First-principles data

r²SCAN with HSE06 band edges predicts that a Se vacancy defect (Vac_{Se}) in Cu6Zn3Sn3Se4S8 (Cm) (under growth conditions most conducive to the defect, on the 2a site at (0.55, 0, 0.08)) (remark: further charges may be stable) has a formation energy ΔEf with the Fermi level at the center of the bandgap of 1.10 eV.
DFT (r2SCAN) gives the (103) surface of beta-CdP2 (P43212) (ending in P over Cd) a surface relaxation Δz of the outer P atoms (relative to the slab center, outward positive) of 0.27 Å.
hybrid DFT (HSE06) gives the (102) facet of chalcopyrite CuAlSe2 (top layer CuAlSe2, then CuAlSe2, from the bulk band edges) an IP of 6.01 eV.
r²SCAN+rVV10 gives a neutral Cl vacancy defect (Vac_{Cl}) in C10H12Cl2CuN4O2 (P-1) (Wyckoff 2i, x = 0.45, y = 0.05, z = 0.3, chlorine-rich growth) a formation energy before geometry optimization of 2.32 eV and a net moment change of 1 μ_B.
hybrid DFT (HSE06) predicts that substitutional C on the N site (C_{N}) in Ga2AlN3 (Imm2) (crystallographic site 4d, (x, y, z) = (0, 0.16, 0.76)) has a (+1/0) defect level above the top of the valence band of 0.36 eV, a (+1/0) defect level below the bottom of the conduction band of 3.40 eV, a (0/-1) defect level above the top of the valence band of 1.27 eV and a (0/-1) defect level below the bottom of the conduction band of 2.49 eV.
hybrid DFT (HSE06) gives the (21-1) facet of α-Sr2Cu(BO3)2 (top layer O (out of BO2), then O (out of BO), B (out of BO), BO (out of BO2) and Sr2O2, from the bulk band edges) an electron affinity of 1.91 eV.
DFT (r2SCAN) gives the (101) facet of Mg3Pd4Ga (I4/mmm) (top layer a half layer of Pd, then Mg, Pd and Mg) an electron work function of 3.98 eV.
DD-RSH-CAM gives an O vacancy defect (Vac_{O}) in CaO2 (C2/c) a (0/-1) defect level above the top of the valence band of 3.94 eV, a (0/-1) defect level below the bottom of the conduction band of 3.64 eV, a (-1/-2) defect level above the top of the valence band of 4.04 eV and a (-1/-2) defect level below the bottom of the conduction band of 3.54 eV.
hybrid DFT (HSE06) gives an Ag vacancy defect (Vac_{Ag}) in AgInTeSe (Cc) a (0/-1) defect level above the top of the valence band of 0.04 eV and a (0/-1) defect level below the bottom of the conduction band of 0.88 eV.
DFT (r2SCAN) predicts that Ni diffusing interstitially in diamond-cubic Ge (Fd-3m) (neutral charge state) has a ΔEm for 3D migration of 0.33 eV.
DFT (r2SCAN) gives the (10-10) surface of Pt3In2 (P63/mmc) (ending in Pt2In3 over 4 Pt) a surface relaxation Δz of the outer Pt atoms (relative to the slab center, outward positive) of -0.18 Å and a surface relaxation Δz of the outer In atoms (relative to the slab center, outward positive) of -0.08 Å.
DFT (r2SCAN) gives the (110) surface of CaReO4Cl·2H2O (Cmcm) (ending in Ca over O, from the bulk band edges) an IP of 6.80 eV.
hybrid DFT (HSE06) predicts that the (-111) facet of C26H36Cd2N2S6 (P-1) (top layer H (out of HS), then H, C (out of CH), a half layer of H, H (out of CH), H2S, C, S (out of HS) and CdNH2, from the bulk band edges) has an IP of 5.16 eV.
r²SCAN+rVV10 with HSE06 band edges gives substitutional O on the P site (O_{P}) in ordered InAs0.5P0.5 (P-4m2) (in the growth regime where the defect forms most readily) a ΔEf(q = +1) with the Fermi energy at the VBM of 1.07 eV, a ΔEf(q = 0) with the Fermi energy at the VBM of 1.87 eV and a ΔEf(q = -1) with the Fermi energy at the VBM of 2.95 eV.
DFT (r2SCAN) gives the (101) surface of FeGe2 (I4/mcm) (ending in Ge over Fe) a local magnetic moment of the topmost Fe atoms of 2.31 μ_B.
DFT (r2SCAN) predicts that the (10-10) surface of Cr2GaN (P63/mmc) (ending in Ga over 2 Cr) has a surface relaxation Δz of the outer Ga atoms (relative to the slab center, outward positive) of -0.05 Å.
r²SCAN with HSE06 band edges predicts that substitutional Si on the Al site (Si_{Al}) in ZnAl10O16 (R3m) (under growth conditions most conducive to the defect, on the 3a site at (0, 0, 0.31)) (remark: further charges may be stable) has a formation energy ΔEf with the Fermi level at the center of the bandgap of 0.38 eV.
r²SCAN+U gives the (010) facet of BaCoP2O7 (P-1) (top layer CoO2, then O, from the bulk band edges) an electron affinity of 2.74 eV.
DFT (r2SCAN) predicts that the (001) facet of Sr2Cu(PO4)2 (C2/m) (top layer O, then O and Sr) has a specific surface energy of 0.44 J m⁻².
r²SCAN with HSE06 band edges gives a Ca vacancy defect (Vac_{Ca}) in Ca2SnO4 (Pbam) (in the growth regime where the defect forms most readily) (remark: further charges may be stable) a ΔEf(q = +4) with the Fermi energy at the VBM of 3.36 eV, a ΔEf(q = +2) with the Fermi energy at the VBM of 2.62 eV, a ΔEf(q = +1) with the Fermi energy at the VBM of 3.46 eV, a ΔEf(q = 0) with the Fermi energy at the VBM of 4.68 eV, a ΔEf(q = -1) with the Fermi energy at the VBM of 5.10 eV and a ΔEf(q = -2) with the Fermi energy at the VBM of 6.74 eV.
DFT (r2SCAN) gives the (001) facet of Ca2CuFeO3Se (P4/nmm) (top layer a half layer of Cu, then Se) an isotropic surface stress f (tensile positive) of -1.0 N/m.
hybrid DFT (HSE06) predicts that the (001) facet of Ca2TiO4 (I4/mmm) (top layer O, then Ca, from the bulk band edges) has an electron affinity of 1.77 eV.
r²SCAN+rVV10 with HSE06 band edges gives substitutional As on the Se site (As_{Se}) in HfSe3 (P2_1/m) (2e site (0.61, 0.25, 0.83)) a zero-phonon line (ZPL) for hole capture at q = -1 of 0.52 eV, a lattice relaxation energy for hole capture by the -1 charge state of 0.16 eV, an average vibrational quantum for hole capture by a center of charge -1 of 16 meV, a lower limit on the Huang–Rhys factor for hole capture by a center of charge -1 of 9.5, a classical activation barrier to radiationless hole capture at a centre of charge -1 of 0.21 eV and a luminescence band maximum for radiative capture of a hole by the defect with charge -1 of 0.36 eV.
DFT (r2SCAN) predicts that Li on Al's site next to Mg on Al's site in wurtzite AlN (P63mc) has a lowest total energy found for defects 4.37 Å apart minus that of the nearest pair in the -3 charge state of -0.47 eV.
DFT (r2SCAN) predicts that the (100) facet of Sc2Nb3Ge4 (Pnma) (top layer 2 Sc, then Ge) has a specific surface energy of 2.00 J m⁻².
DFT (r2SCAN) predicts that the (101) facet of Ca5AuZn2 (I4/mcm) (top layer Ca, then Zn) has an electron work function of 2.85 eV.
r²SCAN with HSE06 band edges predicts that substitutional Mo on the As site (Mo_{As}) in CsPbAsO4 (P2_1/m) (in the growth regime where the defect forms most readily) (remark: further charges may be stable) has a formation energy ΔEf with the Fermi level at the center of the bandgap of 0.51 eV.
hybrid DFT (HSE06) gives the (100) facet of SrHo2S4 (Pnma) (top layer Sr, then S, from the bulk band edges) (remark: 4f levels left out) an electron affinity of 2.51 eV.
r²SCAN+rVV10 with HSE06 band edges gives a Cd vacancy defect (Vac_{Cd}) in ordered CdTe0.5Se0.25S0.25 (I-42m) (remark: further charges may be stable) a luminescence band width at 300 K for capture of an electron by the defect with charge -1 of 0.22 eV.
r²SCAN+rVV10 with HSE06 band edges predicts that In on the Li site (In_{Li}) in Li2In2SiSe6 (Cc) (Wyckoff site 4a, x = 0.21, y = 0.3, z = 0.67) (remark: further charges may be stable) has an emission bandwidth at 300 K for hole capture by a center of charge +1 of 0.39 eV.
hybrid DFT (HSE06) gives the (001) surface of AuIn5Te8 (C2) (ending in InTe2 over Te, from the bulk band edges) an IP of 4.97 eV.
r²SCAN with HSE06 band edges predicts that interstitial H in ZrAuIn (F-43m) (in the growth that favours it most) has a formation energy ΔEf with the Fermi level at the center of the bandgap of 1.25 eV.